When MoPd₅CuAg (Fmm2, orthorhombic) is calculated with EAM (force field), the mixing enthalpy with respect to I4/mmm MoPd₅Ag₂ and I4/mmm MoPd₅Cu₂ is 6.673 meV atom⁻¹.